Q: What does DFT (LDA) give for W in Im-3m?
A: The C44 is 149.3 GPa, the Hill-averaged Poisson ratio is 0.300, the polycrystalline longitudinal elastic wave velocity vl is 5.271 km s⁻¹, the shear sound speed (polycrystalline) is 2.818 km s⁻¹ and the Debye characteristic temperature from elastic data is 376.7 K.
Experiment gives it a C44 of 160.7 GPa (single crystal, 298 K), a Poisson's ratio of 0.284 (bcc), a longitudinal speed of sound of 5410 m/s, or 5.41 km/s, a transverse speed of sound of 2890 m/s (298 K, annealed) and a Debye temperature of 310 K (bcc, 298 K).

Q: What does DFT-PBEsol give for rock-salt ScSb in Fm-3m (at 4.5 GPa)?
A: The C44 is 21.76 GPa, the Hill-averaged Poisson ratio is 0.302, the polycrystalline longitudinal elastic wave velocity vl is 4.907 km s⁻¹, the shear sound speed (polycrystalline) is 2.614 km s⁻¹ and the Debye characteristic temperature from elastic data is 305.0 K.

Task: estimate the PET-OMAD-S (machine-learned potential) result for TiWC in I-4m2.
Answer: C44 80.30 GPa, Hill-averaged Poisson ratio 0.311, polycrystalline longitudinal elastic wave velocity vl 5.525 km s⁻¹, shear sound speed (polycrystalline) 2.891 km s⁻¹ and Debye characteristic temperature from elastic data 414.1 K

Q: What does DFT-PBEsol give for cubic ZrIr₃ in Pm-3m, #221 (in the TiIr₃ lattice)?
A: The C44 is 291.8 GPa, the Hill-averaged Poisson ratio is 0.284, the polycrystalline longitudinal elastic wave velocity vl is 6.024 km s⁻¹, the shear sound speed (polycrystalline) is 3.308 km s⁻¹ and the Debye characteristic temperature from elastic data is 454.5 K.

Q: What does DFT-PBEsol give for tetragonal Ga₂PN in P-4m2, #115?
A: The C44 is 84.31 GPa, the Hill-averaged Poisson ratio is 0.264, the empirically estimated Vickers hardness is 10.02 GPa, the polycrystalline longitudinal elastic wave velocity vl is 6.442 km s⁻¹, the shear sound speed (polycrystalline) is 3.650 km s⁻¹ and the Debye characteristic temperature from elastic data is 486.0 K.

Task: estimate the PET-OMAD-S (machine-learned potential) result for tetragonal In₃P₂As in I-4m2, #119.
Answer: C44 39.21 GPa, Hill-averaged Poisson ratio 0.295, empirically estimated Vickers hardness 4.397 GPa, polycrystalline longitudinal elastic wave velocity vl 4.451 km s⁻¹, shear sound speed (polycrystalline) 2.399 km s⁻¹ and Debye characteristic temperature from elastic data 268.0 K

Q: What does SevenNet-l3i5 (machine-learned potential) give for trigonal SbAuPdSn in P3m1, #156?
A: The C44 is 15.72 GPa, the Hill-averaged Poisson ratio is 0.415, the polycrystalline longitudinal elastic wave velocity vl is 3.259 km s⁻¹, the shear sound speed (polycrystalline) is 1.240 km s⁻¹ and the Debye characteristic temperature from elastic data is 148.5 K.

Q: What does DFT-PBEsol give for trigonal B₂NP in P3m1, #156?
A: The C44 is 167.9 GPa, the Hill-averaged Poisson ratio is 0.164, the empirically estimated Vickers hardness is 29.18 GPa, the polycrystalline longitudinal elastic wave velocity vl is 12.29 km s⁻¹, the shear sound speed (polycrystalline) is 7.793 km s⁻¹ and the Debye characteristic temperature from elastic data is 1241 K.

Task: estimate the EAM (force field) result for tetragonal CoAl₃ in P4/mmm, #123.
Answer: C44 47.00 GPa and Hill-averaged Poisson ratio 0.310

Task: estimate the PET-OMat-S (machine-learned potential) result for AgCu2Sb in P-6m2.
Answer: C44 26.25 GPa and Hill-averaged Poisson ratio 0.443

Q: What does DFT-PBEsol give for cubic NbFeAs in F-43m, #216?
A: The C44 is 98.77 GPa, the Hill-averaged Poisson ratio is 0.288, the polycrystalline longitudinal elastic wave velocity vl is 6.460 km s⁻¹, the shear sound speed (polycrystalline) is 3.527 km s⁻¹ and the Debye characteristic temperature from elastic data is 475.9 K.

Task: estimate the DFT-PBEsol result for GaP.
Answer: C44 66.67 GPa, Hill-averaged Poisson ratio 0.242, empirically estimated Vickers hardness 7.958 GPa, polycrystalline longitudinal elastic wave velocity vl 6.104 km s⁻¹, shear sound speed (polycrystalline) 3.561 km s⁻¹ and Debye characteristic temperature from elastic data 432.4 K
Measurements on it find a C44 of 70.5 GPa (cubic, single crystal), a Poisson's ratio of 0.31 (single crystal), a Knoop hardness of 964 kgf/mm² (zincblende), a longitudinal speed of sound of 6.32 km/s (298 K), a transverse speed of sound of 3.75 km/s and a Debye temperature of 456 K (zincblende).

Task: estimate the DFT-PBEsol result for cubic VFeBi in F-43m, #216.
Answer: C44 12.50 GPa, Hill-averaged Poisson ratio 0.411, polycrystalline longitudinal elastic wave velocity vl 4.338 km s⁻¹, shear sound speed (polycrystalline) 1.684 km s⁻¹ and Debye characteristic temperature from elastic data 222.2 K

Task: estimate the PET-OMat-S (machine-learned potential) result for rhombohedral Al₄PN₃ in R3m, #160.
Answer: C44 69.14 GPa, Hill-averaged Poisson ratio 0.264, empirically estimated Vickers hardness 11.89 GPa, polycrystalline longitudinal elastic wave velocity vl 9.079 km s⁻¹, shear sound speed (polycrystalline) 5.143 km s⁻¹ and Debye characteristic temperature from elastic data 731.4 K

Q: What does PET-OMAD-S (machine-learned potential) give for rhombohedral ordered Hg₀.₅Zn₀.₅S₀.₅Se₀.₅ in R3m, #160?
A: The C44 is 19.55 GPa, the Hill-averaged Poisson ratio is 0.341, the polycrystalline longitudinal elastic wave velocity vl is 3.612 km s⁻¹, the shear sound speed (polycrystalline) is 1.776 km s⁻¹ and the Debye characteristic temperature from elastic data is 206.7 K.

Q: What does DFT-PBEsol give for B2 RuGa in Pm-3m (on the lattice of RuAl)?
A: The C44 is 133.4 GPa, the Hill-averaged Poisson ratio is 0.306, the polycrystalline longitudinal elastic wave velocity vl is 6.019 km s⁻¹, the shear sound speed (polycrystalline) is 3.181 km s⁻¹ and the Debye characteristic temperature from elastic data is 448.2 K.